Calculated properties

With DD-r2SCAN, we obtain for a S–vacancy defect pair ($\mathrm{S_{O}}$–$\mathrm{V_{O}}$) in m-hafnium(IV) oxide (3-fold Hf-coordinated O site (mean distance 2.08 Å) and 3-fold Hf-coordinated O site (mean distance 2.08 Å), total magnetic moment 1 μB for q = -1 and 0 μB for q = -2) (remark: it has rearranged away from the named sites; one charge is never the lowest (negative U); such barriers missed their lab check, and real ones can be far lower) an E$_{b}$,n (classical, CC diagram, q = -1 before capture) of 0.00 eV and a Marcus activation energy for electron capture by the defect in charge state -1 of 0.00 eV.